Simulation summary

Compound	Symmetry	Case	Theory	Remark	Result
reaction Al(acac)(CH3)2* → Al(acac)(CH3)* + CH3* on Rh(111)	-	acac: acetylacetonate	optB88-vdW//rev-vdW-DF2	the same calculation in rev-vdW-DF2 missed its lab check	energy of the transition state relative to the gas-phase reactant -2.04 eV
the reaction RuH2(PF3)* → RuH(PF3)* + H* on Ru/Si-terminated CsCl-type RuSi(110)	-	-	optB88-vdW//rev-vdW-DF2	this method puts whole depositions too far uphill	reaction energy (each species adsorbed separately) 0.19 eV
Ru(CO)2 + CO dissociation channel of the isolated Ru(CO)3 molecule	-	-	PBE0-D3(BJ)//ωB97X-D3(BJ)	not checked against measurements	bond dissociation energy at 0 K 1.79 eV
3C-silicon carbide	No. 216	O–vacancy defect pair (O_C–V_Si), 3C polytype, charge +1, spin 3/2, about C3v symmetry, nucleus: O with 3 Si at 1.84 to 1.85 Å, part of the defect, 3.5 Å from the atom with the most spin	HSE06	a state with opposed spins is lower; not HSE06's ground state	net p spin on the atom (in its PAW sphere) 0.010 electrons
low-density amorphous structure of InGaZnO4 at 4.75 grams per cubic centimetre	-	Zn atom (neighbours O at 1.94, 1.98, 1.99 and 2.44 Å; H at 1.78 Å; nearest metal Ga at 2.92 Å; 1.78 Å from the defect) at an O vacancy holding two H (charge 0; as two H on metals; the missing O was bonded to 2 In and 1 Zn; nearest metals In at 2.1 Å, In at 2.5 Å, Zn at 2.5 Å, Zn at 2.6 Å and Zn at 3.7 Å)	LAK on r2SCAN geometries	such values missed their lab check; a learned potential made the glass	quadrupole coupling C_Q of ⁶⁷Zn 14.2 MHz; field-gradient asymmetry η 0.78
aluminum nitride	No. 186	As substituting for N at a prismatic stacking fault (PSF) on (11-20), displacement vector 1/2[1-101], charge state 0	HSE06 on r2SCAN geometries	not checked against measurements	segregation energy (on the site nearest the fault plane, negative if bound) -0.762 eV
amorphous indium gallium zinc oxide with an atomic ratio of In:Ga:Zn = 1:2:1	-	O atom (bonded to 2 In and 2 Ga at 1.84 to 2.28 Å), non-defective cell, melt-quench realization 1	LAK on r2SCAN geometries	such values missed their lab check; a learned potential made the glass	quadrupole coupling C_Q of ¹⁷O -1.75 MHz
SiCl2F2(ads) → SiClF2(ads) + Cl(ads) on Si-terminated PtSi(011) (axes b < a < c)	-	-	optB88-vdW//rev-vdW-DF2	the same calculation in rev-vdW-DF2 missed its lab check	activation barrier from the adsorbed reactant 0.49 eV; energy of the transition state relative to the gas-phase reactant 0.06 eV
diamond cubic Si	Fd-3m	C on Si's site next to interstitial Cr, charge 0, Cs symmetry, local vibrational mode: the highest of 2 found about its light atoms	RPBE at r2SCAN's lattice	further local modes may be missing	harmonic wavenumber (64-site cell, one k-point) 707 cm-1
organosilicate glass (SiCOH) with CH2 as a quarter of its bridges (modelled as Si32C16O48H32)	-	one H2O molecule, at one cell's lowest site, centred 2.52 Å from the nearest atom of the undisturbed glass, closest contact H to O 2.09 Å, at rest	r2SCAN+rVV10	the glass is a bond-switching model	harmonic wavenumber of the guest with the glass held still (7th highest mode) 130 cm-1; harmonic wavenumber of the guest with the glass held still (8th highest mode) 80 cm-1; harmonic wavenumber of the guest with the glass held still (9th highest mode) 70 cm-1
wz-AlN:Ca,Ti with 16.7% Ca and 16.7% Ti as percentages of all cation sites	-	(0001) growth plane, +1% biaxial strain, disorder represented by a single quasi-random Al32Ca8Ti8N48 supercell	PBEsol	not checked against measurements	lattice constant a 3.287 Å; lattice constant c 5.037 Å
splitting of CCCH2CHO* into co-products CH2CHO* and C2* on the (110) face of tungsten	-	-	rev-vdW-DF2	this method missed its lab check	activation barrier from the adsorbed reactant 0.65 eV
SiO2(101) surface (α-cristobalite) bearing 4.9 OH/nm² as single silanols	-	reaction Zr-O-H* + Hf(NMe2)4 → Zr-O-Hf(NMe2)3* + HNMe2 (next cycle's ligand exchange; following O-H* + ZrCl4 → O-ZrCl3* + HCl and then O-ZrCl3* + H2O → O-ZrCl2(OH)* + HCl and then O-ZrCl2(OH)* + H2O → O-ZrCl(OH)2* + HCl and then O-ZrCl(OH)2* + H2O → O-Zr(OH)3* + HCl; the grafted Zr is bonded to one O and one OH of the surface), slab model with a 1.63 nm² lateral cell	transition-state theory on ωB97M-V//r2SCAN+rVV10	r2SCAN+rVV10 missed its lab check on barriers; a lower path may exist; the products lie above the transition state	log10 of the rate constant of crossing the barrier in s⁻¹ (from the adsorbed state, 100 °C) 9.6; log10 of the rate constant of crossing the barrier in s⁻¹ (from the adsorbed state, 200 °C) 10.2; log10 of the rate constant of crossing the barrier in s⁻¹ (from the adsorbed state, 300 °C) 10.6; log10 of the rate constant of crossing the barrier in s⁻¹ (from the adsorbed state, 400 °C) 10.9
two-atom system of uncharged Ta and Os in free space	-	lowest-energy electronic state found	scalar-relativistic r2SCAN	-	energy of the next electron configuration found above the lowest (0.45 Å apart) 0.60 eV; energy of the next electron configuration found above the lowest (0.5 Å apart) 0.09 eV; energy of the next electron configuration found above the lowest (0.6 Å apart) 0.75 eV; energy of the next electron configuration found above the lowest (0.7 Å apart) 0.61 eV; energy of the next electron configuration found above the lowest (0.8 Å apart) 0.39 eV; energy of the next electron configuration found above the lowest (0.9 Å apart) 0.05 eV
aqueous cleavage of the Si-Si bond of Si(OH)-Si across the dimer of a nine-atom cage cut from Si(100) and capped with H (a cluster model of silicon) by HF	-	associative attack at 1 molar etchant, with 3 more water molecules included explicitly	r2SCAN-D4/SMD//B3LYP-D4	this method missed its lab check	Gibbs energy of the reactant complex relative to the separated reactants (25 °C) 16.0 kJ/mol; Gibbs energy of the first intermediate relative to the separated reactants (adduct, 25 °C) 48.7 kJ/mol; Gibbs energy of the second transition state relative to the separated reactants (Si-Si breaks, 25 °C) 59.0 kJ/mol; Gibbs energy of the second intermediate relative to the separated reactants (with the bond broken and a new group on the center, 25 °C) 43.8 kJ/mol; Gibbs energy of the third transition state relative to the separated reactants (2 H transfers, 25 °C) 35.0 kJ/mol; Gibbs energy of the product complex relative to the separated reactants (25 °C) -80.9 kJ/mol
gas-phase dissociative electron attachment e⁻ + WO(OMe)2 → W(OMe)2⁻ + O	-	-	r2SCAN-D4//ωB97X-D3(BJ)	not checked against measurements	thermochemical threshold energy at 0 K 7.70 eV
germanium	No. 227	ordered alloy with silicon at a site fraction x = 1/8 on the germanium sublattice, P-43m Ge7Si cell, zero net charge, [111] tensile loading, transverse and shear stresses relaxed	r2SCAN	-	true tensile stress (at 1% tensile strain) 1.57 GPa; true tensile stress (at 2.5% tensile strain) 3.78 GPa; true tensile stress (at 5% tensile strain) 7.09 GPa; true tensile stress (at 7.5% tensile strain) 9.97 GPa; true tensile stress (at 10% tensile strain) 12.2 GPa; true tensile stress (at 12.5% tensile strain) 13.9 GPa
MeOH adsorbed on Si0.5Ge0.5(100), with OH on each dimer's Si and H on its Ge, on alternate sides of the row	-	coverage 0.82 per nm², intact	HSE06-D3//r2SCAN+rVV10	not checked against measurements; one random arrangement of the alloy	adsorption energy (negative if bound) -0.70 eV
SiClCH3 adsorbed on the Ru(0001) surface	-	-	optB88-vdW//rev-vdW-DF2	the same calculation in rev-vdW-DF2 missed its lab check	formation energy (against CH4(g), SiH4(g), HCl(g) and H2(g)) -2.49 eV
adsorbate-free Mo(110)	-	surface Mo atom (bonded to H and 10 Mo, and to C and Al of the adsorbate; 0.2 Å above the adsorbate-free surface's top heavy atom) beside intact adsorbed AlMe2(OiPr), adsorbed at an areal density of 0.89/nm²	r2SCAN ΔSCF on r2SCAN+rVV10 geometries	its lab check passed, but had no case like this; at best metastable, as a reacted form is lower	core-level Mo 3d5/2 binding energy (from the Fermi level, calibrated to one measured line) 227.93 eV; core-level Mo 3d5/2 binding-energy shift (relative to the substrate's own line) 0.04 eV; initial-state part of the Mo 3d5/2 shift (relative to the substrate's own line) 0.17 eV; final-state (screening) part of the Mo 3d5/2 shift (relative to the substrate's own line) -0.13 eV
w-Zn0.67Mg0.33O with 4.17% Sn and 4.17% compensating vacancies on the cation sublattice	-	stress-free, Zn28Mg16Sn2O48 SQS supercell, one configuration	r2SCAN	not checked against measurements; functionals disagree widely	electromechanical coupling kt² 33.1 %
CH2NH2 adspecies on the Si termination of NiSi2(111)	-	-	r2SCAN+rVV10//rev-vdW-DF2	the same calculation in rev-vdW-DF2 missed its lab check	formation energy (against CH4(g), NH3(g) and H2(g)) 0.58 eV
In-Ga-O in the amorphous phase (In:Ga at. ratio 3:1)	-	O atom (neighbours Ga at 1.82 Å (which has 4 O), In at 2.08 Å (5 O), In at 2.13 Å (5 O); 2.39 Å from the defect) at an O vacancy (charge +2; the missing O was bonded to 4 In; nearest metals In at 2.4 Å, In at 2.5 Å, In at 2.6 Å, In at 3.1 Å and In at 3.2 Å)	HSE06 ΔSCF on r2SCAN geometries	not checked against measurements; a learned potential made the glass; includes a lasting rearrangement of the glass; without the cell's charged background, about 0.2 eV higher per unit of positive charge	core-level O 1s binding-energy shift (relative to its element's mean in the defect-free film) 0.36 eV
the reaction CH2C(CH)CH2* → CH2C(C)CH2* + H* on N-terminated ε-TaN(10-11)	-	-	harmonic transition-state theory on rev-vdW-DF2	this method missed its lab check on barriers	log10 of the forward rate constant in s⁻¹ (200 °C) 5.8; log10 of the forward rate constant in s⁻¹ (300 °C) 7.1; log10 of the forward rate constant in s⁻¹ (400 °C) 8.0; log10 of the backward rate constant in s⁻¹ (300 °C, per site at unit coverages) 4.0